{"compound": "SnGeTe2", "space_group": "#160", "method": "r2SCAN+rVV10", "formation energy from the elements [eV atom⁻¹]": -0.2}
{"compound": "Ta4WSi3", "space_group": "I4/mcm", "method": "DFT-r2SCAN", "bulk modulus [GPa]": 242}